First-principles data

O vacancy with 2 La substituting for 2 neighboring Hf near the a-HfO2/a-In3GaZn2O8 interface, at a depth of 0.1 Å in amorphous HfO2 from interface 1 | HISS (remark: one site in one model; shallow levels aren't counted) | equilibrium charge state for EF = E_VBM of a-In3GaZn2O8 2 e | defect charge state with the Fermi level at the conduction band edge of amorphous In3GaZn2O8 0.00 e
a-Al2O3 (7.2 OH/nm²), reaction [C2H5O]* + Mo(NtBu)2(NMe2)2 → NMe2* + [C2H5O]Mo(NtBu)2(NMe2) (Mo(NtBu)2(NMe2)2 = bis(tert-butylimido)bis(dimethylamido)molybdenum) at a full inhibitor layer of ethanol (bound by EtOH + OH* → C2H5O* + H2O; 5.4 per nm²), less one molecule per cell,, at a gas pressure of 10 Pa, in a 1.11 nm² simulation cell | transition-state theory on ωB97M-V//r2SCAN+rVV10 (remark: not checked against measurements; crowded by its periodic images; from a constrained structure, not a true saddle; in the adsorbed product the ligand only bridges to the surface; one patch of a glass that a learned potential made; the constraint may raise the top; the slab has a lower form; with estimated vibrations) | log₁₀ of the net reaction rate per surface site (s⁻¹) at 150 °C, side reactions ignored -15.6 | log₁₀ of the net reaction rate per surface site (s⁻¹) at 250 °C, side reactions ignored -14.1 | log₁₀ of the net reaction rate per surface site (s⁻¹) at 350 °C, side reactions ignored -13.1
zincblende GaP [F-43m, #216], magnesium interstitial (Mg_i), μi = μi(pure element) for every species | DFT-HSE06 (remark: a lower state may be missing; not checked against measurements) | defect formation energy E^f for a mid-gap Fermi level 1.99 eV | stable charge state q at midgap EF 2 e | formation energy at the VBM for charge state +2 -0.27 eV | formation energy at the VBM for charge state 0 3.28 eV
bare W(110), reaction MoCp2H2 → MoH(C5H5)2* + H* (MoCp2H2 = bis(cyclopentadienyl)dihydridomolybdenum), 1.13 nm² cell | optB88-vdW//r2SCAN+rVV10 (remark: r2SCAN+rVV10 missed its lab check on barriers) | apparent barrier (transition state vs. separated reactants) -4.26 eV
hydroxylated monoclinic ZrO2(-111), with 4.5 bridging OH per nm², surface Zr atom (bonded to 6 O, and to N of the adsorbate; 1.5 Å below the adsorbate-free surface's top heavy atom) beside the adsorbed product of the step O-Zr(NMe2)3* + H2O → O-Zr(NMe2)2(OH)* + HNMe2 (earlier: Zr(NMe2)4 binds at O-H and loses NMe2 as HNMe2), coverage 0.75 per nm² | PBEsol ΔSCF on r2SCAN+rVV10 geometries (remark: its lab check passed, but had no case like this; the product may have lower forms; less sure for a transition metal in a compound) | binding energy offset of the zirconium 3d5/2 photoemission peak from the substrate's own peak -0.09 eV
TiN(2 2 3) surface [Fm-3m, #225], miscut from nitrogen-terminated (111), not reconstructed, second most favorable edge in PBEsol at the middle of the chemical potential range, most undercoordinated atom Ti with 3 neighbors, 1.3 N atoms per period short of the bulk-plus-terrace count | r2SCAN+rVV10 on rescaled PBEsol geometries (remark: not checked against measurements; run without spin, though a magnetic state lies lower) | E_vac − EF 4.97 eV [experimental value: TiN (Fm-3m): work function 3.74 eV (approximate value)]
a regular Ga-O bond near the interface of amorphous Al2O3 on amorphous In3GaZn2O8, 0.4 Å into the amorphous Al2O3 from interface 1, total charge 0, reaction: Ga-O + H2 → Ga-H + H-O | RPBE + transition-state theory with a kT/h prefactor (remark: one path at one site in one model; not checked against measurements) | log10 of the ZPE-corrected forward rate constant in s⁻¹ at 125 °C -5.7 | log10 of the ZPE-corrected forward rate constant in s⁻¹ at 400 °C 2.2
a-Si3N4 with 4.3 NH2/nm² and 4.3 NH/nm², bis(cyclopentadienyl)ruthenium adsorbed on a full inhibitor layer of acetic acid (bound by AcOH + NH2* → C2H3O2* + NH3; 4.3 per nm²), less one molecule per cell,, lateral cell area: 1.16 nm² | transition-state theory on HSE06-D3(BJ)//r2SCAN+rVV10 (remark: not checked against measurements; one patch of a glass that a learned potential made; the slab has a lower form; with estimated vibrations) | activation energy for molecular desorption from the Arrhenius equation at 250 °C 0.74 eV | log10 of the rate coefficient for molecular desorption in s⁻¹ at 150 °C 7.4 | log10 of the rate coefficient for molecular desorption in s⁻¹ at 250 °C 9.1 | log10 of the rate coefficient for molecular desorption in s⁻¹ at 350 °C 10.3
oxygen interstitial defect in a-Ga-Zn-O, Ga/Zn = 1/5, EF = Ec, μ = ½E(O2), O_a–O_b peroxo species when q = 0, r(O_a–Zn) = 2.03, 2.04 Å, r(O_b–Zn) = 1.90, 2.16 Å | DFT-HSE06 (remark: a learned potential made the glass; not checked against measurements, and a related check on crystals missed; one site in one model) | energy required to form the defect in charge state 0 0.90 eV | energy required to form the defect in charge state -2 -1.85 eV
amorphous In2O3, O atom (bonded to 3 In; 3.88 Å from the defect) at an O vacancy (charge +2; the missing O was bonded to 3 In; nearest metals In at 2.5 Å, In at 2.9 Å, In at 3.2 Å, In at 3.6 Å and In at 3.8 Å) | DFT-r2SCAN (remark: such values missed their lab check; a learned potential made the glass; includes a lasting rearrangement of the glass) | ¹⁷O quadrupolar coupling constant C_Q 3.86 MHz | ηQ 0.32
gas-phase dissociative electron attachment e⁻ + SiCl(OEt) → Si(OEt)⁻ + Cl | r2SCAN-D4//ωB97X-D3(BJ) (remark: not checked against measurements) | 0 K thermochemical limit for the reaction 4.01 eV
anatase (TiO2), platinum incorporated on the titanium sublattice (Pt_Ti) | DD-RSH-CAM (remark: the carriers may be the host's own; a charge may not be stable; a further charge may be stable) | highest stable charge q 4 e
Al–Cl bond cleavage in Al(CH3CH(CH2)CH3)Cl2* yielding Al(CH3CH(CH2)CH3)Cl* and Cl* on the Al/Rh termination of RhAl(110) | harmonic transition-state theory on optB88-vdW//rev-vdW-DF2 (remark: the same calculation in rev-vdW-DF2 missed its lab check on barriers; no saddle was found on the path) | log10(kf/s⁻¹) at 200 °C 12.2 | log10(kf/s⁻¹) at 300 °C 12.6 | log10(kf/s⁻¹) at 400 °C 12.8 | common logarithm of the rate constant of the back reaction in s⁻¹ per site, at 300 °C and unit coverages 12.5 | log10 of the reactive uptake coefficient per gas-surface collision at T = 300 °C 0.0
w-GaN:La with La at 8.33% of cation sites, (0001) thin film, +1% epitaxial strain, one Ga44La4N48 SQS supercell, lowest unconstrained path found for ferroelectric switching of 48 f.u. | HSE06 on r2SCAN+rVV10 geometries | calculated bandgap (at the transition state) 2.65 eV
W(NtBu)2(NMe2)2 adsorbed on bare C54-TiSi2(001), 0.64 intact molecules per nm² | r2SCAN+rVV10 (remark: partly dissociated, with a bond stretched by over 18%; the thin slab distorts; the surface is metastable, as it has a lower form; a bond of the surface opens) | energy cost of deforming the surface to its adsorbed geometry 0.85 eV | adsorbate distortion energy 5.64 eV | interaction term of the adsorption energy, with adsorbate and surface in their deformed geometries -9.98 eV | nonlocal dispersion contribution to the adsorption energy -1.33 eV
antipolar Pbca phase of ZrO2 with Sr substituted on 3.12% of the cation sites and 1.56% of the O sites vacant for charge compensation, in-plane cell vectors of the polar phase's (001) plane scaled by +1% biaxial strain, own orientation of lowest energy, one special quasi-random Zr31SrO63 cell | DFT-r2SCAN (remark: not checked against measurements) | min(apc, bpc, cpc) 5.024 angstrom | intermediate axis length of the pseudocubic unit cell 5.128 angstrom | max(apc, bpc, cpc) 5.350 angstrom
Si(001)-(2×1):H surface, apart from the reacting sites, reaction Si2H6(g) → SiH3* + SiH3* (dissociative adsorption; SiH3 goes to the Sb atom and SiH3 to the Si atom) at the two atoms of one dimer (bare Si and bare Sb), 2.36 nm² slab cell | HSE06-D3(BJ)//r2SCAN+rVV10 with a ωB97M-V cluster correction (remark: not checked against measurements; other bonds change too; the surface rearranged as it relaxed) | energy of reaction, from isolated reactants to product -0.37 eV
fluorinated monoclinic ZrO2(-111), with 18.0 F per nm², reaction Zr* + 4 F* + 2 Sn(acac)2(g) → Zr vacancy + ZrF2(acac)2(g) + 2 SnF(acac)(g) at a top Zr atom (originally bonded to already come out onto the surface, 6.4 Å from its site, and has 6 F), in a rebuilt form of the surface, 1.33 nm² cell | r2SCAN+rVV10 (remark: this method missed its lab check on which materials etch; the surface has many rebuilt forms, and lower ones may exist; the surface is metastable, as it has a lower form) | overall reaction energy per atom removed 1.64 eV
cubic InP [F-43m, #216], germanium incorporated on the indium sublattice (Ge_In), q = +1, defect density 1×10²⁰ cm⁻³, RTA at 300 K, without phonon-carrier scattering | HSE06 (partly with r2SCAN force constants) + T-matrix and Boltzmann transport (remark: the same calculation in r2SCAN missed its lab check on dopants that give free carriers; the defect's scattering is probably a little low) | upper cutoff frequency for 50% of the cumulative phonon thermal conductivity 1.4 THz | cutoff phonon mean free path for 50% accumulation of κ_lat 730 nm
the reaction HfCl2* + H* → HfCl* + HCl* on Si-terminated HfSi(210) (axes b < c < a) | optB88-vdW//rev-vdW-DF2 (remark: the same calculation in rev-vdW-DF2 missed its lab check; freeing the products takes more than this barrier; the saddle is mainly another motion than the bond's breaking; a reactant or product has no intact minimum) | barrier height from the separately adsorbed reactants 2.76 eV
the aqueous cleavage of the Nb-O bond of NbO(OH)2-ONbO(OH)2 (a cluster model of Nb2O5) by H2O2 (keeping its O-O bond), 3 further explicit waters, etchant at 1 mol/L, a path on which the metal first binds the new group | ωB97M-V/C-PCM//B3LYP-D4 (remark: this method missed its lab check; no saddle was found, so a constrained structure stands in for it; includes the metal's uptake of water; the metal may hold too few waters; forms with a further bridge, which can be much lower, were left out) | fourth transition-state free energy with respect to infinitely separated reactants (niobium–oxygen bond cleavage, 25 °C) -31.3 kJ mol⁻¹
adsorbed layer of C atoms on Al/Ru-terminated RuAl(110), simulation cell of 1.01 nm² in the surface plane | rev-vdW-DF2 | WF at 1.0 per nm² 5.09 eV | mean net charge per adsorbate from Bader analysis, coverage 1.0 per nm² -0.84 e | WF at 3.9 per nm² 5.45 eV | mean net charge per adsorbate from Bader analysis, coverage 3.9 per nm² -0.88 e | WF at 4.9 per nm² 5.48 eV | mean net charge per adsorbate from Bader analysis, coverage 4.9 per nm² -0.85 e
amorphous InGaZnO4, O atom (bonded to 2 In and 2 Zn; 3.33 Å from the defect) at an O vacancy (charge +2; the missing O was bonded to 1 In, 1 Ga and 1 Zn; nearest metals Zn at 2.0 Å, Ga at 2.3 Å, In at 2.5 Å, Ga at 3.1 Å and Ga at 3.3 Å) | LAK on r2SCAN geometries (remark: such values missed their lab check; a learned potential made the glass; the sign means little, as η is near 1) | ¹⁷O quadrupolar coupling constant C_Q -1.62 MHz
In-Ga-Zn oxide (amorphous, 3:1:1 metal atomic ratio), In atom (neighbours O at 2.15, 2.18, 2.18, 2.20, 2.23 and 2.41 Å; nearest metal Zn at 3.11 Å; 5.15 Å from the defect) at an O vacancy (charge +1; the missing O was bonded to 2 In and 1 Zn; nearest metals In at 1.5 Å, In at 2.5 Å, Zn at 2.7 Å, Ga at 3.2 Å and In at 3.5 Å) | LAK on r2SCAN geometries (remark: not checked against measurements; a learned potential made the glass; the isotropic part lacks core polarization; this form is never the stable one in HSE06) | isotropic part of the ¹¹⁵In hyperfine tensor 75.5 MHz | ¹¹⁵In A-tensor principal value (smallest by absolute value) 71.9 MHz | principal hyperfine parameter Aii of ¹¹⁵In (second largest in magnitude) 72.3 MHz | largest-magnitude principal value of the ¹¹⁵In hyperfine tensor 82.2 MHz